Calculated properties

When monoclinic NiCd2ZnSe4 [No. 6] is calculated with MACE-MPA-0 (machine-learned potential) (remark: without LO-TO splitting), the highest-frequency Γ mode without LO–TO splitting is 201 cm^-1.

We ran r2SCAN on orthorhombic Hf3TiO8 [No. 65] (remark: doubtful) and found that its directionally averaged hole effective mass (harmonic mean) is 0.691 m₀.

When trigonal Rb5Hg3 [No. 156] is calculated with PBE, the density ρ is 3.379 g cm⁻³, the mean nearest-neighbour (NN) spacing is 3.720 angstrom, the length of lattice vector a is 5.064 angstrom and the Hg-site bond distance averaged over the first neighbor shell is 3.445 angstrom.

When MnCo2Ge [Fm-3m] is calculated with PBE, the density of states within about 0.2 eV of the Fermi energy is 0.327 states/eV per atom, the average Fermi velocity is 5.080 10⁵ m/s, the spin polarization near the Fermi level is 95.88 %, the maximum local spin moment is 3.058 Bohr magnetons, the isotropically averaged Drude plasma energy is 4.512 eV and the direction-averaged resistivity scaling figure of merit (ρ_0λ) is 13.22 10⁻¹⁶ Ω m². Experiment gives it an ordered moment of 3.6 μB (L21, for Mn).